Computed values

AlInGa4P3As3 [P1]
functional: DFT-r2SCAN
K0: 77 GPa

MnCoCuAl [P4mm]
functional: SevenNet-l3i5 (machine-learned potential)
remark: not the ground state
K0: 133 GPa

TaNb2Co3Ge2Si [Amm2]
functional: SevenNet-l3i5 (machine-learned potential)
K0: 205 GPa

MnFeP2 [Pmn21]
functional: PET-OMat-S (machine-learned potential)
K0: 177 GPa

Ga3Al3AsP2Sb3 [P31m]
functional: DFT-PBE
K0: 59 GPa

Si5C3 [P-43m]
functional: DFT-PBEsol
K0: 165 GPa

ordered AlP0.4As0.6 [Imm2]
functional: PET-OMat-S (machine-learned potential)
K0: 73 GPa

La2AuZn [P4/mmm]
functional: DFT-PBE
K0: 54 GPa

ordered W0.5Mo0.5Se0.5S1.5 [P3m1]
functional: MACE-MPA-0+D3(BJ) (machine-learned potential)
K0: 66 GPa

YScInN3 [Pmmm]
functional: DFT-PBEsol
K0: 183 GPa

ordered Mg0.5Zn0.5Sn0.75Ge0.25O3 [R3]
functional: MACE-MPA-0 (machine-learned potential)
K0: 151 GPa

Sn3SiGe2C6 [Cm]
functional: PET-OMAD-S (machine-learned potential)
K0: 153 GPa